Calculated properties

orthorhombic Ba₃Mg₉Zn₂ in Immm by r²SCAN -> interband ε2 (0.5 eV) 88, interband ε2 (0.75 eV) 63, interband ε2 (1 eV) 39, interband ε2 (1.25 eV) 26, interband ε2 (1.5 eV) 21, interband ε2 (2 eV) 12
monoclinic C₁₄H₁₆N₂OS in P2₁ by r2SCAN+rVV10 -> hole mass (along b) 5.7 m_e
monoclinic Cs₂ThTe₃ in C2/m by r2SCAN+rVV10 -> mean Bader charge (Cs) 0.76 e, mean Bader charge (Th) 2.08 e, mean Bader charge (Te) -1.20 e
monoclinic Nb₃Sb(PO₄)₆ in Pc by r²SCAN -> formation energy -2.5 eV/atom